{"formula": "gallium(III) arsenide", "case": "tin-for-gallium substitution complexed with antisite arsenic on the gallium sublattice, 0 charge state, S = 1/2, symmetry close to Cs", "xc": "HSE06", "N↑ − N↓ summed over all As atoms [electrons]": 0.84, "N↑ − N↓ summed over all Ga atoms [electrons]": 0.16, "N↑ − N↓ summed over all Sn atoms [electrons]": 0.01}